DFT results

CuAg intermetallic (space group P6/mmm) / DFT-HSE06 / bulk modulus B: 79 GPa
Ni2AuZn3 intermetallic (space group P4/mmm) / MACE-MPA-0 (machine-learned potential) (remark: doubtful: it relaxed to a cell whose proportions differ from the given one's by over 8%) / bulk modulus B: 127 GPa
SmSb2O4Br (space group P4/mmm) / DFT-PBEsol / bulk modulus B: 77 GPa
chromium gallium carbide Cr2GaC (space group C2/m) / DFT-PBEsol (remark: doubtful: it relaxed to a cell whose proportions differ from the given one's by over 8%) / bulk modulus B: 186 GPa; vs measured: Cr2GaC (MAX 211): bulk modulus 188 GPa (anvil cell compression)